Computed values

Task: estimate the r²SCAN result for a Se dopant on an O site (Se_O) in B1 MgO (neutral charge state).
Answer: Se–Mg interatomic distance (6 closest Mg neighbours) 2.32 Å and Se–Mg bond-stretching stiffness for each of the 6 Mg atoms closest to Se 9.8 eV/Å²